Calculated properties

formula, symmetry, observed, functional, remark, formation energy [eV per atom]
TiNbSi4C6, "Pmm2, No. 25", -, TPSS, doubtful: it includes the strain energy of another functional's geometry, -0.18
beta-ruthenium tetraphosphide, "P-1, No. 2", -, mBEEF, doubtful: it includes the strain energy of another functional's geometry, -0.49
TaNi2As2, P-3m1, -, PET-OMat-S (machine-learned potential), -, -0.25
CaZnGa2, "Cmcm, No. 63", -, GGA-PBEsol, -, -0.39
Pb2Si3Ge3, "Cm, No. 8", -, r²SCAN+SOC, doubtful: it includes the strain energy of another functional's geometry, 0.24
LiHg2TlSe2S2, C2, -, GGA-PBEsol, -, -0.41
Ba2AgAu, "P3m1, No. 156", -, SG4, doubtful: it includes the strain energy of another functional's geometry, -0.20
HfPtAg2, "I4/mmm, No. 139", -, GGA-PBEsol, -, -0.41
Sb2S2Te, "R3m, No. 160", -, PET-OMat-S (machine-learned potential), doubtful: it includes the strain energy of another functional's geometry, -0.17
Al3BN2P2, "P-4m2, No. 115", -, LAK, -, -0.86
SrSiNb2O8, "C2/m, No. 12", -, r²SCAN, -, -2.91
TiMoSSe3, "P3m1, No. 156", -, DFT-LDA, -, -0.95
W2V2Ge3Si5, "P4mm, No. 99", -, GGA-PBEsol, -, -0.34
BiAsS3, "Pmn21, No. 31", -, rVV10, -, -0.33
WNi, "Cmcm, No. 63", -, r²SCAN, -, 0.07
InGaAl2P4, "I-4, No. 82", -, r²SCAN, -, -0.59
LaNiAs, "P63/mmc, No. 194", -, HSE, -, -1.25
MnPtS4, "P-1, No. 2", -, r²SCAN+rVV10, -, -0.67
VRh, "Pm-3m, No. 221", -, RPA@PBEsol, doubtful: it includes the strain energy of another functional's geometry, -0.24
Pb2CdS3, "Immm, No. 71", -, GGA-PBEsol, -, -0.54
CaNiCuSi, "P63mc, No. 186", -, HSE, doubtful: it includes the strain energy of another functional's geometry, -0.43
BaH2CdO2Cl2, P3m1, -, TPSS, -, -1.53
MgZnS2, "I-42d, No. 122", -, GGA-PBEsol, -, -1.10
Hf2VS3Se3, "P3m1, No. 156", -, vdW-DF-C09, doubtful: it includes the strain energy of another functional's geometry, -1.34
B3PAsSb, "P3m1, No. 156", -, GGA-PBEsol, -, 0.08
PtPd6Au, "Fm-3m, No. 225", -, HSE, -, -0.03
PtGa2S4, "C2/m, No. 12", -, DFT-LDA, doubtful: it includes the strain energy of another functional's geometry, -0.51
CaPbC4N4S4, "C2, No. 5", -, rev-vdW-DF2, doubtful: it includes the strain energy of another functional's geometry, -0.25
BeZn2S2Te, "P3m1, No. 156", -, GGA-PBEsol, -, -0.61
RuNiAgAl2, "I4mm, No. 107", -, r²SCAN, -, -0.44
La2Se3, C2/m, La2Se3 (I-43d): formation enthalpy -223 kcal/mol (298 K), HSE, doubtful: it includes the strain energy of another functional's geometry, -2.23
TiNbSn2As2, P4mm, -, DFT-LDA, -, -0.27